DFT results

IrDyGe (Pnma) | anisotropic Eliashberg theory in r2SCAN | r2SCAN superconducting critical temperature from the anisotropic Eliashberg equations 0.2 K
Hg₂PmTe (Cmcm) | anisotropic Eliashberg theory in r2SCAN | r2SCAN superconducting critical temperature from the anisotropic Eliashberg equations 2.0 K
Sc₅Se₇ (C2/m) | anisotropic Eliashberg theory in r2SCAN | r2SCAN superconducting critical temperature from the anisotropic Eliashberg equations 0.0 K
Zr3Co3In (Cmcm) | anisotropic Eliashberg theory in r2SCAN | r2SCAN superconducting critical temperature from the anisotropic Eliashberg equations 0.5 K
Ga₈Pd₃Ho₃ (Immm) | anisotropic Eliashberg theory in r2SCAN | r2SCAN superconducting critical temperature from the anisotropic Eliashberg equations 0.1 K
Lu2Ir3Si5 (Ibam) | anisotropic Eliashberg theory in r2SCAN | r2SCAN superconducting critical temperature from the anisotropic Eliashberg equations 1.7 K
CaCuAs2 (Pnma) | anisotropic Eliashberg theory in r2SCAN | r2SCAN superconducting critical temperature from the anisotropic Eliashberg equations 1.6 K
CaSr₂Ge₂N₂ (P2₁/m) | anisotropic Eliashberg theory in r2SCAN | r2SCAN superconducting critical temperature from the anisotropic Eliashberg equations 0.0 K
TiZr₄N₅ (I4/m) | anisotropic Eliashberg theory in r2SCAN | r2SCAN superconducting critical temperature from the anisotropic Eliashberg equations 15.8 K
Ru₂ZrHf (Fm3̄m) | anisotropic Eliashberg theory in r2SCAN | r2SCAN superconducting critical temperature from the anisotropic Eliashberg equations 0.0 K
Mo₂Zr₂C₃ (R3̄m) | anisotropic Eliashberg theory in r2SCAN | r2SCAN superconducting critical temperature from the anisotropic Eliashberg equations 8.3 K
Dy2Pd2Ga (Immm) | anisotropic Eliashberg theory in r2SCAN | r2SCAN superconducting critical temperature from the anisotropic Eliashberg equations 1.0 K